DFT results

Crystal; Case; Method; Remark; Result
amorphous InGaZnO4; "O atom (neighbours Ga at 1.87 Å (which has 4 O), Zn at 1.93 Å (4 O), In at 2.08 Å (5 O); 2.76 Å from the defect) at an O vacancy (charge +2; the missing O was bonded to 2 In and 1 Zn; nearest metals Zn at 2.0 Å, In at 2.1 Å, In at 2.3 Å, Zn at 2.7 Å and Zn at 3.1 Å)"; r²SCAN; "not checked against measurements; a learned potential made the glass; without the cell's charged background, about 0.2 eV higher per unit of positive charge; with the core hole its sign may differ"; "O 1s binding energy shift without final-state effects, relative to the O average in the defect-free film 0.36 eV; initial-state contribution to the O 1s binding energy shift, referenced to the same atom with no defect present 0.53 eV"
a-SiO2 with a surface OH coverage of 4.1 per nm²; "reaction Mo(CO)6 → Mo(CO)5* + CO at a full inhibitor layer of trimethoxy(phenyl)silane (bound by SiPh(OMe)3 + H* → SiC8H11O2* + CH4O; 2.1 per nm²), less one molecule per cell,, 1.45 nm² surface unit cell, gas-phase pressure of 10 Pa"; transition-state theory on HSE06-D3(BJ)//r²SCAN+rVV10; "not checked against measurements; one patch of a glass that a learned potential made; the reference layer relaxed to a lower form; the slab has a lower form; with estimated vibrations"; "log10 of the site-normalized net reaction rate in s⁻¹ at 150 °C, with competing channels neglected -6.4; log10 of the site-normalized net reaction rate in s⁻¹ at 250 °C, with competing channels neglected -5.2; log10 of the site-normalized net reaction rate in s⁻¹ at 350 °C, with competing channels neglected -4.4"
Ru(0001): Ru(CH2C(CH)CH2)(C6H6)* -> Ru(C6H6)* + CH2C(CH)CH2*; -; optB88-vdW//rev-vdW-DF2; the same calculation in rev-vdW-DF2 missed its lab check; activation barrier relative to the adsorbed reactant 0.33 eV
pristine Si(001)(2×1); band of the scissor of SiH2 bonded to two Ge (one mode per cell) at the reacting site after the step SiH2(g) → SiH2* (at neighbouring atoms of two dimers in one row (bare Ge and bare Ge)), supercell cross-section 2.4 nm²; PBEsol; "not checked against measurements; the product may have lower forms"; IR intensity per cell from the dynamic dipole normal to the surface 44 km/mol